[DFT-LDA] RbBr2Cl (space group Cm), (010) surface, 12.8 Å film (remark: doubtful: it includes the strain energy of another functional's geometry): specific surface energy = 0.12 J m⁻²
[HSE12s+SOC] CuSbSnS4 (space group Imma), Ti substituting for Sn, 1 in 4 (remark: doubtful: the average over energy may be far from the value at the Fermi level itself, and can even change the other way): mean density of states in a window of roughly ±0.4 eV centred on E_F = 0.114 states/eV per atom
[GGA-PBEsol] (010)-oriented BiInSe3 surface (space group Pnma, no. 62), 4.1 Å thick: specific surface energy = 0.23 J m⁻²
[mBEEF] HfCrP, film, in (001) orientation,, ~8 Å thick, outermost Hf replaced by Zr: mean density of states in a window of roughly ±0.2 eV centred on E_F = 0.653 states/eV per atom
[GGA-PBEsol] La4YSe5 (space group I4/mmm, no. 139): volume per atom = 26.5 A^3/atom
[GGA-PBEsol] MnCuZn6 (space group P4/mmm), Cr substituting for Mn, 1 in 4: substitution energy E_sub = 0.47 eV
[GGA-PBEsol] Sc4NiCu3 (space group P4/mmm, no. 123): bulk modulus B_0 = 103 GPa
[PBEsol+DMFT] SrMnSi (space group P4/nmm, no. 129): long-time d-shell moment in the paramagnet (maximum over sites) = 2.099 μ_B, largest instantaneous d-electron local moment = 2.701 μ_B